First-principles data

| crystal | case | method | remark | result |
|---|---|---|---|---|
| amorphous TeO2 | Sb on Te's site, mean over sites, Fermi level at the valence band's top, against rhombohedral Sb and trigonal Te | r2SCAN | the same calculation in HSE06 failed its lab check; a learned potential made the glass | formation energy (charge +1) -1.68 eV; formation energy (charge 0) 0.02 eV; formation energy (charge -1) 0.55 eV |
| amorphous Sb50Se50 | - | r2SCAN+rVV10 | a learned potential made the glass | harmonic heat capacity (500 K) 0.246 J/(g K); harmonic heat capacity (600 K) 0.247 J/(g K) |
| amorphous Si74Ba15B11 oxide | - | r2SCAN+rVV10 | a learned potential made the glass | density 2.81 g/cm³ |
| amorphous Si33H28N28C11 at 2.725 g/cm³ | - | r2SCAN+rVV10 | a learned potential made the glass | Cahill-Pohl minimum thermal conductivity at 300 K 1.7 W/(m K); Cahill-Pohl minimum thermal conductivity at high temperature 2.6 W/(m K); longitudinal speed of sound 9.43 km/s; transverse speed of sound 5.44 km/s |
| amorphous Ge2As5Te3 | - | r2SCAN+rVV10 | a learned potential made the glass | harmonic heat capacity (500 K) 0.272 J/(g K); harmonic heat capacity (600 K) 0.273 J/(g K) |
| amorphous Al69Si26B5 oxide | - | r2SCAN+rVV10 | a learned potential made the glass; this method failed its lab check; its conductivities tend to be low | Allen-Feldman thermal conductivity (600 K) 1.43 W/(m K) |
| amorphous Hf71Zr15Nb14 oxide | - | r2SCAN with HSE06's shift | a learned potential made the glass | theoretical Tauc gap 4.430 eV; refractive index at 633 nm 2.149 |
| amorphous HfSiO4 | C substituting for Si (CSi), mean across sites | HSE06 | this method failed its lab check; a learned potential made the glass | transition level above valence band (0/-2) 4.51 eV; transition level below conduction band (0/-2) 1.43 eV |
| amorphous Co81B10Mo9 | - | r2SCAN | a learned potential made the glass; this method failed its lab check | vibrational thermal conductivity at 300 K 0.94 W/(m K) |
| amorphous GeTeSe (atomic ratio Ge:Te:Se = 25:20:55) | - | r2SCAN+rVV10 | a learned potential made the glass | harmonic heat capacity (500 K) 0.281 J/(g K); harmonic heat capacity (600 K) 0.283 J/(g K) |
| amorphous InSeS (atomic ratio In:Se:S = 16:73:11) | - | r2SCAN with HSE06's shift | a learned potential made the glass | refractive index at 1550 nm 2.807 |
| amorphous CaZrTiP (atomic ratio Ca:Zr:Ti:P = 59:20:16:5) | - | r2SCAN | a learned potential made the glass; the alloy has partly unmixed; not converged | thermopower at 300 K 2.1 μV/K |